Computed values

MoCl5 adsorbed on a full inhibitor layer of benzaldehyde (bound by benzaldehyde → benzaldehyde*; 2.2 per nm²), less one molecule per cell, on TiN(100) (clean surface) (1.78 nm² cell) was studied in r2SCAN+rVV10 (remark: the inhibitors move aside, over an unknown barrier), where its minimum Cl(molecule)–Ti(surface) distance equals 2.42 Å, its precursor Mo height above the top non-hydrogen atom of the undisturbed layer equals -1.5 Å and its q_Bader of the adsorbed molecule equals -1.52 e.